First-principles data

compound & symmetry & system & functional & remark & result \\
\hline
NbWS$_3$Se & No. 25 & - & vdW-DF-cx & - & volume 19.1 Å³/atom \\
WSSe & - & neutral S-on-Se antisite defect ($\mathrm{S_{Se}}$) in a sheet, vs. pure elements, 36 atoms/cell & DFT-PBE & - & formation energy -0.47 eV \\
Mo$_3$S$_4$SeTe & No. 8 & neutral Te self-interstitial ($\mathrm{Te_{i}}$), vs. pure elements, 27 atoms/cell & r2SCAN+D3(BJ)-ATM+SOC & doubtful: it includes the strain energy of another functional's geometry & formation energy 5.05 eV \\
B$_6$AsP$_2$Sb$_3$ & No. 157 & - & rSCAN & - & mean electron effective mass 0.34 m_e \\
Co$_2$Pd$_2$Ag$_5$Sn$_3$ & No. 156 & - & MACE-MPA-0 (machine-learned potential) & doubtful: the cell and its end members may not have kept one structure & energy of mixing from Co4Ag5Sn3 and Pd4Ag5Sn3 in the P3m1 structure 6.112 meV/atom \\
Ba2N & R-3m & (11-20) surface, 6.0 Å film & DFT-PBEsol & - & work function 0.51 eV \\
CuAl(110) & No. 123 & film thickness 8.2 Å & PET-OMat-S (machine-learned potential) & - & surface energy 1.22 J/m2 \\
RbKCl$_2$(110) & No. 123 & film thickness 12.5 Å & DFT-PBEsol & - & electron affinity 1.07 eV \\
FeSbAs & No. 31 & - & DFT-PBE & - & lattice constant a 3.051 Å; lattice constant b 5.568 Å; lattice constant c 6.275 Å; density 7.866 g/cm³; mean distance to the nearest neighbour 2.443 Å; shortest distance between two atoms 2.386 Å \\
Al2SeS & R3m & sheet, 3 layers & DFT (LDA) & doubtful & ionization energy 5.89 eV \\
rock-salt InP(001) & No. 225 & film thickness 16.4 Å & RPBE & - & density of states within about 0.2 eV of the Fermi level 0.564 states/eV per atom \\
monoclinic Nb6C5 & C2/m & - & DFT-PBE & - & density of states within about 0.4 eV of the Fermi level 0.355 states/eV per atom \\
HfO$_2$ & No. 29 & neutral missing O atom ($\mathrm{v_{O}}$) (4-fold site), 24-atom simulation cell, O-rich chemical potentials & DFT-PBE & doubtful: it includes the strain energy of another functional's geometry & formation energy 6.18 eV \\
C & R-3 & (10-11) surface, 10.3 Å film, hydrogen-capped & HSE06@PBE & - & ionization energy 4.59 eV \\
BaSrSi$_4$ & No. 20 & - & DFT-PBE & - & bulk modulus 55 GPa \\
Ge$_3$Si$_5$ & No. 38 & neutral missing Si atom ($\mathrm{v_{Si}}$) (site 3 of 4), biaxial ε$_∥$ = +1% in (100) ({110} in cubic indices), 32 atoms/cell & DFT-PBEsol & - & theoretical gap between filled and empty levels 0.000 eV \\